Simulation summary

compound, symmetry, functional, calculated Eg^dir [eV]
AcNbO4, P2/c, HSE06, 5.25